DFT results

## low-density non-crystalline InGaZnO4 (mass density 5.53 g/cm³), In atom (bonded to 5 O; 3.02 Å from the defect) at an O vacancy holding one H (charge +1; as H on metal; the missing O was bonded to 3 In and 1 Ga; nearest metals Ga at 1.9 Å, In at 2.3 Å, In at 2.4 Å, In at 2.5 Å and In at 3.0 Å)
r2SCAN results
remark: not checked against measurements; a learned potential made the glass; without the cell's charged background, about 0.2 eV higher per unit of positive charge; with the core hole its sign may differ
In 1s binding energy shift without final-state effects, relative to the In average in the defect-free film: -0.15 eV
initial-state indium 1s core-electron binding energy minus that of the same atom without the defect: 0.13 eV